Simulation summary

Task: estimate the r2SCAN meta-GGA result for the Nb$_{3}$As(100) surface [P4$_{2}$/n, tetragonal] (Nb termination above As).
Answer: work function 3.83 eV

Q: What does r2SCAN meta-GGA give for the CuEuO$_{2}$(01-12) surface [R-3m, rhombohedral] (O termination above EuCu)?
A: The work function is 4.23 eV.

Q: What does r²SCAN+rVV10 give for the (101) surface of DyScSb [P4/nmm] (ending in Dy over Dy)?
A: The work function is 3.29 eV.

Q: What does r2SCAN meta-GGA give for the Ta$_{3}$B$_{4}$(011) surface [Immm, orthorhombic] (B termination above B and B)?
A: The work function is 5.52 eV.

Task: estimate the r2SCAN meta-GGA result for the (110) surface of Nb5Pd4P4 [I4/m] (ending in half a plane of Pd over NbP).
Answer: work function 4.10 eV

Q: What does r2SCAN meta-GGA give for the Al$_{5}$Mo(01-12) surface [R-3c, rhombohedral] (Al termination above Al and Al)?
A: The work function is 4.24 eV.

Q: What does r2SCAN meta-GGA give for the Nb$_{3}$Ba$_{4}$O$_{12}$(10-10) surface [P6$_{3}$mc, hexagonal] (a half-occupied layer of O termination above Ba$_{2}$Nb$_{2}$O$_{2}$, 6 O and Ba$_{3}$Nb$_{2}$O$_{3}$)?
A: The work function is 6.12 eV.

Q: What does r2SCAN meta-GGA give for the Pd$_{4}$S(101) surface [P-42$_{1}$c, tetragonal] (Pd termination above 2 S)?
A: The work function is 5.10 eV.

Q: What does r2SCAN meta-GGA give for the (10-11) surface of sudburyite (PdSb) [P63/mmc] (ending in half a plane of Pd over Sb)?
A: The work function is 4.71 eV.

Q: What does r2SCAN meta-GGA give for the hexagonal Laves phase Al$_{2}$Zr(10-11) surface (a half-occupied layer of Al termination above 2 Al)?
A: The work function is 4.07 eV.

Task: estimate the r2SCAN meta-GGA result for the (10-11) surface of SrNi3Ge2 [P63/mmc] (ending in half a plane of Ni over Ge).
Answer: work function 3.97 eV

Task: estimate the r2SCAN meta-GGA result for the Al$_{10}$Cr$_{2}$Ca(110) surface [P4/nmm, tetragonal] (Al termination above Al and 2 Al).
Answer: work function 4.30 eV

Task: estimate the r2SCAN meta-GGA result for the SnPt$_{5}$Si(001) surface [P4/mmm, tetragonal] (2 Pt termination above Si).
Answer: work function 5.45 eV

Task: estimate the r2SCAN meta-GGA result for the (111) surface of Ti2VIr [Ama2] (ending in TiV over 2 Ir).
Answer: work function 3.90 eV

Task: estimate the r2SCAN meta-GGA result for the In$_{4}$MgCa$_{5}$(001) surface [P4/mmm, tetragonal] (Mg termination above Ca).
Answer: work function 3.36 eV

Task: estimate the r2SCAN meta-GGA result for the Cu$_{5}$Ca(0001) surface [P6/mmm, hexagonal] (CaCu$_{2}$ termination above 3 Cu).
Answer: work function 3.58 eV